## trigonal As2 Mg4 O9 (space group P-3c1)
HSE06 hybrid DFT results
net magnetic moment μ: 0.00 μ_B/atom

## tetragonal Ca1 La2 Sb2 (110) surface (space group P4/mbm)
r²SCAN+rVV10 results
γ_surf: 0.98 J m⁻²

## LuFe4B (space group P6/mmm), (11-23) surface
r2SCAN meta-GGA results
γ_surf: 2.47 J m⁻²

## monoclinic Ba1 O3 Si1 (space group C2/c)
r²SCAN with the gap of HSE06, with independent particles results
imaginary refractive index k of the film at 193 nm: 0.00
refractive index n of the film at 193 nm: 1.85